Computed values

crystal & symmetry & case & method & remark & result \\
\hline
TaSe$_{2}$ & R$\bar{3}$m & nanosheet, 2-layer-thick film & optB88-vdW & - & cleavage energy 0.4 J/m² \\
Ir$_{2}$PtCuAl$_{8}$ & P422 & neutral Pt-on-Ir antisite defect (next to 8 Al and 2 Cu), 24-atom supercell, referenced to the pure elements & DFT-LDA & doubtful: it includes the strain energy of another functional's geometry & formation energy -0.2 eV \\
Pt$_{4}$Cu$_{3}$Sn(100) surface & I4/mmm & d$_{slab}$ = 8.0 Å & GGA-PBEsol & - & work function 5.0 eV \\
Ca$_{4}$Bi$_{4}$O$_{8}$IBr$_{3}$ & Cm & - & r²SCAN & - & electron effective mass 0.65 electron masses \\
ThPdPb & F$\bar{4}$3m & Ir-for-Pd substitution, substitution level 1/8 & r²SCAN & - & calculated widest gap near the Fermi level 0.380 eV; calculated gap between filled and empty levels 0.000 eV \\
HfTi$_{3}$C$_{2}$N$_{2}$(110) surface & P4mm & d$_{slab}$ = 8.7 Å & HISS & doubtful: it includes the strain energy of another functional's geometry & surface energy 1.4 J/m² \\
Fe$_{6}$PtNi$_{2}$(100) surface & C2/m & d$_{slab}$ = 10.5 Å & r²SCAN & - & magnetic moment 2.2 μB per atom \\
Sb$_{4}$SiSe$_{7}$S & R3m & - & MS2 & - & onset of strong absorption (10 per μm) 1.656 eV; reflectance at 589 nm 40.87 %; refractive index at 589 nm 4.393; extinction coefficient at 589 nm 0.796; refractive index at 193 nm 1.172; extinction coefficient at 193 nm 1.813 \\
BaAl$_{2}$Sn$_{2}$ & P4/nmm & neutral vacant Ba site, 30-site supercell & N12 & - & density of states within about 0.4 eV of the Fermi level 0.379 states/eV per atom \\
RhPt$_{3}$(100) surface & I4/mmm & d$_{slab}$ = 9.7 Å & WC & - & density of states within about 0.2 eV of the Fermi level 1.881 states/eV per atom \\
Sr$_{2}$Zn$_{4}$Ga$_{3}$Ge & C222 & neutral Ga-on-Zn antisite defect (site 3 of 3), 30-atom supercell, referenced to the pure elements & GGA-PBEsol & - & formation energy -0.2 eV \\
WPt$_{6}$In & P4/mmm & neutral In-on-Pt antisite defect (next to 4 In and 8 Pt), 32-atom supercell, referenced to the pure elements & r²SCAN+SOC & doubtful: it includes the strain energy of another functional's geometry & formation energy 0.9 eV \\
La$_{2}$Pd$_{2}$Au$_{3}$(001) surface & C2/m & d$_{slab}$ = 20.1 Å & r²SCAN & - & density of states within about 0.2 eV of the Fermi level 0.421 states/eV per atom \\
Ba$_{3}$Au$_{4}$ & R$\bar{3}$ & Cu-for-Au substitution (site 1 of 3), substitution level 1/16 & r²SCAN & - & substitution energy 1.5 eV \\
Na$_{2}$Pb$_{2}$S$_{3}$ & C2/m & - & GGA-PBEsol & - & electron effective mass 0.49 electron masses \\
Zr$_{4}$V$_{3}$N$_{7}$ & R3m & S-for-N substitution (site 7 of 7), 14.3% S doping & r²SCAN & - & lattice constant c 55.26 Å; mean distance from the doped site to its 6 nearest neighbours 2.661 Å \\
Sr2Cu3ZnSn4 & C222 & Bi substituting for Sn (site 1 of 3), 1 in 12 & r²SCAN & - & lattice constant a 6.390 Å; lattice constant b 6.407 Å; lattice constant c 11.10 Å; mean distance from the doped site to its 4 nearest neighbours 2.796 Å; change in volume per atom 1.229 % \\
La$_{2}$NiGa$_{6}$(111) surface & Fm$\bar{3}$m & d$_{slab}$ = 15.3 Å & HSE & - & calculated band gap 0.0 eV \\
Nb$_{4}$CoP & P4/mcc & - & DFT-LDA & - & density of states within about 0.4 eV of the Fermi level 0.904 states/eV per atom \\
Co$_{4}$Pt$_{3}$Pd$_{2}$Ni & P4/mmm & - & GGA-PBEsol & without LO-TO splitting & highest zone-center phonon 259 cm⁻¹ \\
TaCoNi2 & I-4m2 & (100) surface, 7.2 Å film & r²SCAN & - & work function 4.5 eV \\
MoI$_{3}$ & Pmmn & - & rVV10 & - & largest spin moment on one atom 1.829 μB \\
CaZnAl(100) surface & Imm2 & d$_{slab}$ = 4.5 Å & BLYP & doubtful & density of states within about 0.2 eV of the Fermi level 0.615 states/eV per atom \\
La$_{12}$AgAu$_{2}$Zn$_{6}$Al$_{3}$ & C2 & - & GGA-PBEsol & - & density of states within about 0.4 eV of the Fermi level 0.888 states/eV per atom; energy of mixing from La4AgZn2Al and La4AuZn2Al in the C2/m structure -0.753 meV/atom \\